Computed values

Within r2SCAN meta-GGA, Pd substituting for Al in Ti3AlC [R-3m] (1 in 7) is found to have a density of states within about 0.4 eV of the Fermi level of 0.622 states/eV per atom.
Within optB86b-vdW, Ti3RhZn2 [P4mm, No. 99] is found to have a density of states within about 0.4 eV of the Fermi level of 0.799 states/eV per atom.
Ru at the Sn position (Ru_Sn) in Ta3Sn [Pm-3n, No. 223] (1-in-8 replacement) was studied in r2SCAN meta-GGA, where its density of states within about 0.4 eV of the Fermi level equals 0.879 states/eV per atom.
Within r2SCAN+D3(BJ), VW4O12 [I4/mmm, No. 139] is found to have a density of states within about 0.4 eV of the Fermi level of 0.292 states/eV per atom, a spin polarisation near the Fermi level of 27.54 % and a largest spin moment on one atom of 2.105 μB.
Fe3AlSi2 [P4/mmm] was studied in AM05, where its density of states within about 0.4 eV of the Fermi level equals 0.631 states/eV per atom.
Au at the Co position (Au_Co) in L12 VCo3 (1-in-24 replacement) was studied in DFT-LDA, where its density of states within about 0.4 eV of the Fermi level equals 1.010 states/eV per atom.
Neutral antisite Hf on the W sublattice (Hf_W) in HfTa2WSi2 [Fmm2, No. 42] (36-site supercell) was studied in DFT (PBEsol), where its density of states within about 0.4 eV of the Fermi level equals 0.592 states/eV per atom.
Sn at the Ti position (Sn_Ti) (next to 2 C and 4 N) in TiHfCN [Pmm2, No. 25] (1-in-8 replacement) was studied in rev-vdW-DF2, where its density of states within about 0.4 eV of the Fermi level equals 0.292 states/eV per atom.
Co2Pt4AuCu [P4mm] was studied in SCAN+rVV10, where its density of states within about 0.4 eV of the Fermi level equals 0.767 states/eV per atom, its spin polarisation near the Fermi level equals -39.50 % and its largest spin moment on one atom equals 2.211 μB.
Ga at the Al position (Ga_Al) (next to 9 Al and 3 Cu) in Ti4CuAl3 [P3m1, No. 156] (1-in-12 replacement) was studied in r2SCAN meta-GGA, where its density of states within about 0.4 eV of the Fermi level equals 0.810 states/eV per atom.
Within r2SCAN-L, a neutral Ir interstitial in BaIrRhB2 [I-4m2] (25-atom cell) is found to have a density of states within about 0.4 eV of the Fermi level of 0.270 states/eV per atom.
Within DFT-LDA, a neutral vacant Ir site (Va_Ir) in Ir2AuZn4 [Cmmm, No. 65] (28-site supercell) is found to have a density of states within about 0.4 eV of the Fermi level of 0.290 states/eV per atom.